DFT results

rev-vdW-DF2//r²SCAN+rVV10 gives the reaction O-W(NtBu)2(NMe2)* + H2S → O-W(NtBu)2(SH)* + HNMe2 (co-reactant's ligand exchange; following O-H* + W(NtBu)2(NMe2)2 → O-W(NtBu)2(NMe2)* + HNMe2; the grafted W is bonded to one O of the surface) on α-cristobalite SiO2(101) surface with 4.9 single silanol groups/nm² (1.63 nm² surface cell) (remark: r2SCAN+rVV10 missed its lab check on barriers; a lower path may exist) an intrinsic activation energy (adsorbed state to transition state) of 1.04 eV, a ΔE‡ relative to separated reactants of 0.55 eV and an E(TS) − E(adsorbed products) of 1.28 eV.
rev-vdW-DF2//r²SCAN+rVV10 gives the etch step (*Ge)2GeBr2 + HF(g) → (*Ge)GeBr2F + *GeH (HF breaking the Ge-Ge back bond; once the site has reacted with 1 Br2) on Ge(111) with one Br on each top Ge atom (surface unit cell of 1.25 nm²) (remark: r2SCAN+rVV10 missed its lab check on barriers; a barrierless path may exist; a higher saddle may lie on the way; an adsorbed atom starts beneath the surface; includes the strain of a crowded layer; other bonds change too; the path was followed in a higher electronic state; the saddle covers only a later part of the step) a forward activation energy, relative to the initial state (IS) of 1.35 eV and an energy of the transition state relative to the isolated reactants of -0.66 eV.
rev-vdW-DF2//r²SCAN+rVV10 predicts that the reaction N-H* + N-Ta(NMe2)4* → (N)2Ta(NMe2)3* + HNMe2 (later ligand exchange; following N-H* + Ta(NMe2)5 → N-Ta(NMe2)4* + HNMe2; the grafted Ta is bonded to one NH of the surface) on β-Si3N4(0001) with 6.0 NH2 and 6.0 NH per nm² (1.50 nm² cell) (remark: r2SCAN+rVV10 missed its lab check on barriers; may be largely strain) has an activation energy of 1.41 eV and an E(TS) − E(adsorbed products) of 0.78 eV.